DFT results

Crystal, Symmetry, System, Method, Remark, ¹³⁹La isotropic hyperfine coupling constant [MHz], Lanthanum-139 axial hyperfine parameter b (with A∥ = a + 2b) [MHz]
hexagonal La2O3, P-3m1, "Al on La's site next to a vacancy of O, charge -1, spin 1/2, on the O site with 4 La at a mean 2.39 Å, about Cs symmetry, nucleus: La with 7 O at 2.36 to 2.77 Å, 4.01 Å from the atom with the most spin, mean of 2 alike", HSE, "hardly checked against measurements for such a metal; the orbital term is left out, and may be large; the isotropic part lacks core polarization", 7.55, 0.25